* Pb3SeTe2 (Immm): DD-PBE0 calculated minimum vertical band gap 0.739 eV
* S3Se3Sn2Zr (P3m1), +1% (0001) biaxial strain, out-of-plane dimension fixed: PET-OMat-S+D3(BJ) (machine-learned potential) lowest zone-centre optic mode frequency (negative when imaginary) 19.30 cm^-1
* VIr2Rh (P4/mmm), +2% biaxial strain in the (110) plane: BEEF-vdW lowest zone-centre optic mode frequency (negative when imaginary) 82.88 cm^-1
* V3Ru (Cmcm): DFT (r2SCAN) formation enthalpy -0.3 eV per atom
* Al3As4In3Sb2 (P3m1), P = 1 GPa: DFT (LDA) (remark: doubtful: the gap is so narrow that the bands may be crossed or inverted) calculated energy gap 0.1 eV
* Si6Ti2W (C222): DFT-PBEsol Debye temperature from elastic wave velocities 674.8 K
* Ti3W5 (I-4m2): PET-OMAD-S (machine-learned potential) (remark: without LO-TO splitting) highest optical phonon frequency at Γ 290 cm^-1
* BePbS4Zn2 (I-42m): DFT (r2SCAN) calculated energy gap 1.4 eV
* Cd2Zn3STe4 (R3m): DFT (r2SCAN) electron effective mass m* 0.13 m_0
* Cl6LiRbSn (P312): r²SCAN+D3(BJ) lowest zone-centre optic mode frequency (negative when imaginary) 51.24 cm^-1, mean electronic dielectric constant ε_∞ 2.591, polarization-averaged long-wavelength refractive index 1.610, extraordinary minus ordinary refractive index -0.072
* As2Lu3S (P-3m1), lattice parameters set to Sc3As2S values: DFT-PBEsol phonon-limited basal-plane resistivity at 300 K 13.74 micro-ohm cm, phonon contribution to the c-axis resistivity at 300 K 16.88 micro-ohm cm, e-ph coupling constant 0.238, mean free path l_e of conduction electrons at 300 K 13.56 nm
* Zr2TiN (Immm): DFT-PBEsol calculated energy gap 0.0 eV
* O6V2Zn (Amm2), P = 2 GPa: DFT (r2SCAN) lattice parameter a 5.115 Å, lattice constant b 5.355 Å, lattice constant c 9.486 Å, volumetric mass density 3.364 g cm⁻³, average nearest-neighbor distance 1.740 Å, smallest first-neighbour distance of vanadium 1.571 Å; vs lab value: O6V2Zn (C2) at ambient pressure: density = 4350 kg/m³
* MgSn8 (I4/mmm), lattice parameters set to MgIn8 values: hybrid DFT (HSE06) (remark: doubtful) mean density of states in a window of roughly ±0.2 eV centred on E_F 0.497 states/eV per atom
* ZnHgSnGeP4 (I-4): PET-OMat-S (machine-learned potential) formation enthalpy -0.1 eV per atom
* L21 AlNbRu2, +0.5% [111] uniaxial strain: DFT (LDA) calculated energy gap 0.0 eV
* CsLa2O4Rb (P-6m2): HISS calculated minimum vertical band gap 5.146 eV
* AlGa3PSb3 (Cm): hybrid DFT (HSE06) calculated minimum vertical band gap 0.724 eV
* BeHg2Te3 (Cmc21): hybrid DFT (HSE06) average volume per atom 30 Å³/atom
* AuC2K (P42/mmc): r²SCAN+rVV10 average volume per atom 24 Å³/atom
* Be4Mg2S3Se3 (P3m1): DFT-PBEsol formation enthalpy -1.0 eV per atom
* Al6CoSr (P4/mmm): PET-OMat-S (machine-learned potential) (remark: without LO-TO splitting) highest optical phonon frequency at Γ 366 cm^-1
* AsPTe3 (Cm): rVV10 average volume per atom 29 Å³/atom
* Se3Te5Zn8 (P3m1): r²SCAN+rVV10 calculated minimum vertical band gap 0.990 eV
* AlBN2 (P-4m2), at 5 GPa: WC average volume per atom 8 Å³/atom
* F6MgPd (R-3): DD-RSH-CAM calculated minimum vertical band gap 7.807 eV
* HfSSe7Zr3 (P3m1): r²SCAN+rVV10 electron effective mass m* 0.54 m_0
* AuNiSrZn (R3m): DFT-PBEsol (remark: without LO-TO splitting) highest optical phonon frequency at Γ 210 cm^-1
* CaMgPH (R-3m): HSE03 average volume per atom 19 Å³/atom
* Ga2PSb5Sn2Zn2 (C2): DFT-PBEsol lowest zone-centre optic mode frequency (negative when imaginary) 38.93 cm^-1
* AgNiY2 (Amm2), shear strain of +4.5% between the [001] and [100] directions: DFT-PBEsol (remark: without LO-TO splitting) highest optical phonon frequency at Γ 189 cm^-1
* antiperovskite OPbSr3 (Pm-3m), ε_biax = -1% in the (110) plane: vdW-DF2 lowest zone-centre optic mode frequency (negative when imaginary) 59.91 cm^-1